Calculated properties

## LaAgSb2 in P4/nmm, (101) surface
DFT (r2SCAN) results
work function: 4.45 eV

## ordered Mg₀.₂Zn₀.₈Se in P3m1
hybrid DFT (HSE06) results
calculated band gap: 2.51 eV

## SrGaGeH in P3m1, (011̄1)-oriented surface
r2SCAN+rVV10 results
remark: may be polar
surface energy: 1.12 J/m²

## SbAsSe₃ in Pnma
r2SCANh results
calculated band gap: 1.07 eV

## Cs₂TiSe₄ in C2/m
r2SCAN+rVV10 results
bulk modulus: 17 GPa

## MnRh₄In₃ in P4/mmm
DFT (r2SCAN) results
density: 10.62 g/cm³
energy above competing phases: 0 meV/atom
cohesive energy: 4.56 eV/atom
states at Fermi level: 0.19 per eV per atom

## PdSnS in P2₁3, (110)-oriented surface
DFT (r2SCAN) results
surface energy: 0.90 J/m²

## IrCu₃ in Pnma
DFT (r2SCAN) results
volume: 12.3 Å³ per atom

## Ca₂HfN₂ in P3̄m1
r2SCAN+rVV10 results
bulk modulus: 94 GPa

## ordered Sr₀.₂Ca₀.₈O in C2/m
DFT (r2SCAN) results
electronic permittivity by r2SCAN: 3.53

## Sc₆Pt₅Ag in Immm
DFT (r2SCAN) results
density: 10.40 g/cm³
energy above competing phases: 9 meV/atom
cohesive energy: 5.77 eV/atom
states at Fermi level: 0.64 per eV per atom

## TbSCl in P2₁/c
hybrid DFT (HSE06) results
remark: 4f levels left out
calculated band gap: 3.66 eV

## BaGe₂P₂ in P4₂mc
hybrid DFT (HSE06) results
calculated least direct gap: 1.30 eV

## maricite-type AgMgVO₄
DFT (r2SCAN) results
electronic permittivity by r2SCAN: 4.35

## ScGaO3 in C2/m
an optimally tuned hybrid with spin-orbit coupling results
calculated band gap: 6.28 eV

## Sc₆Bi₅Te in P6̄2m
anisotropic Eliashberg theory in r2SCAN results
superconducting temperature by anisotropic Eliashberg theory in r2SCAN: 0.0 K